DFT results

At the r2SCAN level, LaRuIn<sub>2</sub> (space group No. 63) shows a calculated density of 8.39 g cm⁻³, a ΔE vs. competing phases of -18 meV per atom, an atomisation energy per atom of 4.28 eV/atom and a total DOS at the Fermi energy of 0.40 per eV per atom.
At the PBEsol level, Zn<sub>15</sub>PtO<sub>16</sub> (space group No. 8) shows a calculated density of 6.26 g cm⁻³ and a ΔE vs. competing phases of 101 meV per atom.
At the r2SCAN level, Ru<sub>2</sub>Ir (space group No. 63) shows a calculated density of 15.92 g cm⁻³, a ΔE vs. competing phases of -1 meV per atom, an atomisation energy per atom of 6.61 eV/atom and a total DOS at the Fermi energy of 0.78 per eV per atom.
At the r2SCAN level, L12 NbZn3 (space group Pm-3m) shows a calculated density of 8.08 g cm⁻³, a ΔE vs. competing phases of -24 meV per atom, an atomisation energy per atom of 2.91 eV/atom and a total DOS at the Fermi energy of 0.32 per eV per atom.
According to r2SCAN+rVV10, Bi<sub>4</sub>Sb<sub>3</sub>Te (space group No. 6) has a calculated density of 8.47 g cm⁻³, a ΔE vs. competing phases of 53 meV per atom, an atomisation energy per atom of 2.65 eV/atom and a total DOS at the Fermi energy of 0.51 per eV per atom.
According to r2SCAN, PtAl<sub>7</sub>W<sub>12</sub>O<sub>48</sub> (space group No. 1) has a calculated density of 5.28 g cm⁻³, a ΔE vs. competing phases of 40 meV per atom and an atomisation energy per atom of 6.33 eV/atom.
At the r2SCAN level, Ni<sub>14</sub>Pt<sub>2</sub>Si<sub>16</sub>C (space group No. 1) (no spin) shows a calculated density of 6.82 g cm⁻³, an atomisation energy per atom of 5.19 eV/atom and a total DOS at the Fermi energy of 0.285 per eV per atom.
According to r2SCAN+rVV10, BaGaAlTe4 (space group P4/nbm) has a calculated density of 5.03 g cm⁻³, a ΔE vs. competing phases of 3 meV per atom and an atomisation energy per atom of 3.69 eV/atom.
According to r2SCAN+rVV10, Ag<sub>2</sub>ZnSnTe<sub>2</sub>S<sub>2</sub> (space group No. 42) has a calculated density of 5.57 g cm⁻³, a ΔE vs. competing phases of 114 meV per atom, an atomisation energy per atom of 3.13 eV/atom and a total DOS at the Fermi energy of 0.05 per eV per atom.
According to r2SCAN, LuB<sub>12</sub> (space group No. 225) has a calculated density of 4.91 g cm⁻³, a ΔE vs. competing phases of -28 meV per atom, an atomisation energy per atom of 6.31 eV/atom and a total DOS at the Fermi energy of 0.07 per eV per atom. Experiment gives it a density of 4.868 g/cm³ (UB12 type).
At the r2SCAN level, SrCuP (space group No. 194) shows a calculated density of 4.88 g cm⁻³, a ΔE vs. competing phases of -127 meV per atom and an atomisation energy per atom of 3.99 eV/atom.
At the r2SCAN level, NiIn<sub>18</sub>Mo<sub>2</sub>O<sub>36</sub> (space group No. 1) shows a calculated density of 6.90 g cm⁻³, a ΔE vs. competing phases of 78 meV per atom and an atomisation energy per atom of 4.56 eV/atom.
According to r2SCAN, La<sub>2</sub>MnSb<sub>4</sub> (space group No. 115) has a calculated density of 6.57 g cm⁻³, a ΔE vs. competing phases of 35 meV per atom, an atomisation energy per atom of 3.96 eV/atom and a total DOS at the Fermi energy of 0.34 per eV per atom.
At the r2SCAN+rVV10 level, Sr<sub>3</sub>Ac<sub>2</sub>Sn<sub>4</sub> (space group No. 14) shows a calculated density of 6.20 g cm⁻³, a ΔE vs. competing phases of -34 meV per atom and an atomisation energy per atom of 3.91 eV/atom.
At the r2SCAN level, W<sub>9</sub>C<sub>4</sub> (space group No. 155) shows a calculated density of 17.06 g cm⁻³, a ΔE vs. competing phases of 119 meV per atom, an atomisation energy per atom of 7.85 eV/atom and a total DOS at the Fermi energy of 0.39 per eV per atom.
At the r2SCAN level, KTiTaO<sub>5</sub> (space group No. 62) shows a calculated density of 5.13 g cm⁻³, a ΔE vs. competing phases of 20 meV per atom and an atomisation energy per atom of 6.52 eV/atom.
According to r2SCAN+rVV10, zinc-blende ZnSe (space group F-43m) has a calculated density of 5.34 g cm⁻³ and an atomisation energy per atom of 3.02 eV/atom. In experiments on it, the density is 5.266 g/cm³ (cubic, 300 K) and the cohesive energy is 2.58 eV per atom (heats of formation).
According to r2SCAN, KSrVO<sub>4</sub> (space group No. 19) has a calculated density of 3.72 g cm⁻³, a ΔE vs. competing phases of -44 meV per atom and an atomisation energy per atom of 5.55 eV/atom.
According to r2SCAN+rVV10, Ag<sub>3</sub>Sn<sub>2</sub>Si<sub>3</sub>P<sub>6</sub> (space group No. 217) has a calculated density of 4.96 g cm⁻³, a ΔE vs. competing phases of -58 meV per atom and an atomisation energy per atom of 3.90 eV/atom.
At the r2SCAN+rVV10 level, TaTe<sub>5</sub> (space group No. 63) shows a calculated density of 7.20 g cm⁻³, a ΔE vs. competing phases of 67 meV per atom, an atomisation energy per atom of 3.66 eV/atom and a total DOS at the Fermi energy of 0.48 per eV per atom.
At the r2SCAN+rVV10 level, ScZr<sub>2</sub>N<sub>3</sub> (space group No. 164) shows a calculated density of 6.34 g cm⁻³, a ΔE vs. competing phases of 13 meV per atom, an atomisation energy per atom of 7.22 eV/atom and a total DOS at the Fermi energy of 0.26 per eV per atom.
At the r2SCAN level, Mg<sub>36</sub>N (space group No. 164) (no spin) shows a calculated density of 1.82 g cm⁻³, an atomisation energy per atom of 1.83 eV/atom and a total DOS at the Fermi energy of 0.333 per eV per atom.
At the revTPSS level, TiHg (space group No. 123) shows a calculated density of 11.35 g cm⁻³ and a total DOS at the Fermi energy of 0.78 per eV per atom.
At the r2SCAN level, Ni3RuSi4 (space group Pm) shows a calculated density of 6.57 g cm⁻³, a ΔE vs. competing phases of 6 meV per atom, an atomisation energy per atom of 5.38 eV/atom and a total DOS at the Fermi energy of 0.20 per eV per atom.
At the r2SCANh level, CaMg<sub>15</sub>Zn<sub>16</sub>S<sub>32</sub> (space group No. 119) shows a calculated density of 3.02 g cm⁻³ and a ΔE vs. competing phases of 46 meV per atom.
According to r2SCAN+rVV10, InSb<sub>2</sub>Se (space group No. 2) has a calculated density of 5.53 g cm⁻³, a ΔE vs. competing phases of 71 meV per atom and an atomisation energy per atom of 2.97 eV/atom.
At the r2SCAN level, LuGa(BO<sub>3</sub>)<sub>2</sub> (space group No. 148) shows a calculated density of 6.07 g cm⁻³, a ΔE vs. competing phases of 1 meV per atom and an atomisation energy per atom of 6.45 eV/atom.
According to r2SCAN, FeCo<sub>3</sub>Ge (space group No. 166) has a calculated density of 8.91 g cm⁻³, a ΔE vs. competing phases of 30 meV per atom, an atomisation energy per atom of 4.68 eV/atom and a total DOS at the Fermi energy of 0.35 per eV per atom.
According to r2SCAN, tetragonal As<sub>2</sub>O<sub>5</sub> has a calculated density of 4.43 g cm⁻³, a ΔE vs. competing phases of -141 meV per atom and an atomisation energy per atom of 4.01 eV/atom. Experiment gives As2O5 (P212121) a cohesive energy of 4.0329 eV per atom (0 K). Experiment gives As2O5 (phase not stated) a density of 4.32 g/cm³ (described as amorphous powder).
At the r2SCAN level, Hf3PbN (space group Pm-3m) shows a calculated density of 13.90 g cm⁻³, a ΔE vs. competing phases of 297 meV per atom, an atomisation energy per atom of 5.91 eV/atom and a total DOS at the Fermi energy of 1.24 per eV per atom.
At the r2SCAN+rVV10 level, BePbP2 (space group I-42d) shows a calculated density of 5.58 g cm⁻³, a ΔE vs. competing phases of 210 meV per atom and an atomisation energy per atom of 3.61 eV/atom.
According to r2SCAN, Nb<sub>2</sub>O<sub>3</sub> (space group No. 15) has a calculated density of 6.87 g cm⁻³, a ΔE vs. competing phases of 40 meV per atom, an atomisation energy per atom of 6.80 eV/atom and a total DOS at the Fermi energy of 0.22 per eV per atom.